DFT results

Formula & Space group & System & Method & Result \\
\hline
Mn(O$_2$)(OH)$_2$·4H$_2$O & C2/c & - & r2SCAN+U+rVV10 & formation enthalpy -1.06 eV/atom \\
GeBPO5 & C2/c & - & r2SCAN+rVV10 & formation enthalpy -2.21 eV/atom \\
K3Mn5Al2Ge2O18 & P1 & - & r²SCAN & incompressibility 71 GPa \\
NbIn$_5$Al & Pmm2 & - & r²SCAN & cell volume per atom 23.6 Å^3/atom \\
BaFeZnAs2 & P4/nmm & double counting: fixed, bands: r2scan, kelvin: 600 & r2SCAN+DMFT at 600 K with a fixed double counting & share of the density of states projected onto magnetic ions at the poorer gap edge in dynamical mean-field theory (0 if there is no gap or a wide band sets it) 0.00 % \\
ZnScO & P-3 & - & PET-OMat, harmonic, on a structure that the potential relaxed and DFT didn't & minimum optical mode frequency at Γ from a machine-learning force field (MLFF, imaginary modes negative) 21 cm^-1; highest Γ-point phonon frequency without LO-TO splitting (machine-learning potential) 728 cm^-1; lowest phonon frequency at cell-doubling wavevectors from a machine-learning potential (negative if imaginary) 10 cm^-1; most negative phonon frequency (MLIP, 0 if no imaginary modes) 0 cm^-1; phonon ω$_{max}$ (MLIP) 728 cm^-1; average phonon frequency from a machine-learning interatomic potential 253 cm^-1 \\
Sc$_3$BSe$_6$ & P$\bar{3}$ & - & r2SCAN+rVV10 & net magnetization 0.00 Bohr magnetons per atom \\
AsTeBr & F-43m & - & HSE & theoretical minimum direct energy gap 1.77 eV \\